Simulation summary

Q: What does detailed balance with unit sticking on RPBE//rev-vdW-DF2 give for the CH3NCH2 adsorbate on Ir(111) (remark: the same calculation in rev-vdW-DF2 missed its lab check on binding energies)?
A: The log10 of the desorption rate constant in s⁻¹ at 200 °C is 10.2, the log10 of the desorption rate constant in s⁻¹ at 300 °C is 11.6 and the log10 of the desorption rate constant in s⁻¹ at 400 °C is 12.6.

Task: estimate the rev-vdW-DF2//r²SCAN+rVV10 result for the reaction MoCl5 → MoCl4* + Cl* at a full inhibitor layer of ethanol (bound by EtOH → C2H5O* + ½ H2; 6.7 per nm²) on pristine (100) surface of TiN (lateral cell area: 1.78 nm²) (remark: not checked against measurements; an unconfirmed saddle; the adsorbed precursor is ionized, so this holds only at about one per cell).
Answer: ΔE‡ (from the adsorbed state) 1.18 eV

Q: What does r²SCAN + transition-state theory with r²SCAN vibrations give for interstitial Li in LiAl [Fd-3m] (remark: this method missed its lab check on diffusion in compounds; the barrier is too low for transition-state theory)?
A: The log10(D_defect / cm² s⁻¹) at 300 °C is -3.8.

Q: What does PBE0-D3(BJ)/SMD//B3LYP-D4 give for the aqueous reaction H3PO4 + [Ga(OH)3(NH2)]⁻ → NH3 + [P(O)(OH)2(OGa(OH)3)]⁻ (undissociated molecules at 1 mol/L in pure water, no explicit solvent) (remark: checked against only a few measurements)?
A: The Gibbs free energy of reaction at 25 °C is -106.7 kJ/mol.

Task: estimate the rev-vdW-DF2 result for WSi2(112) (tetragonal, Si termination) with Hf on one top-plane Si site (remark: this method missed its lab check on pure metals).
Answer: substitution energy of Hf for Si relative to bulk Hf and bulk Si -0.08 eV and segregation energy relative to the equivalent site 4.4 Å below the surface (negative if this site is favored) -1.25 eV

Task: estimate the RPBE ΔSCF on r²SCAN+rVV10 geometries result for a Mo atom (in Cl3Mo; bonded to 3 Cl, and to 3 Mo of the surface) of the adsorbed product of the step MoCl4* → MoCl3* + Cl* (earlier: MoCl5 dissociates at its bond to Cl) on adsorbate-free Mo (110) facet (surface coverage 0.89 nm⁻²) (remark: its lab check passed, but had no case like this; the product may have lower forms; less sure for a transition metal in a compound).
Answer: Mo 3d5/2 binding energy (referenced to the Fermi level, calibrated to one measured line) 227.62 eV and Mo 3d5/2 BE shift from the substrate signal -0.28 eV

Task: estimate the r²SCAN molecular dynamics result for one impact of a neutral 15 eV He atom on uncovered W(100) substrate (normal impact, in-plane distance from the aim point 1.36 Å for outermost-layer W and 1.23 Å for W at depth 1.5 Å, sample at 0 K, depths referenced to the topmost host atom, negative outward) (remark: one trajectory, not a mean).
Answer: potential energy change at 0.5 fs 0.03 eV, potential energy change at 2.9 fs 0.13 eV, potential energy change at 5.3 fs 0.37 eV, potential energy change at 7.8 fs 1.10 eV, potential energy change at 10.4 fs 3.48 eV and potential energy change at 13.3 fs 4.77 eV

Task: estimate the ωB97M-V//ωB97X-D3(BJ) result for the unimolecular decomposition InBr2I⁻ → Br + InBrI⁻ in vacuum (remark: not checked against measurements).
Answer: D(0 K) 2.23 eV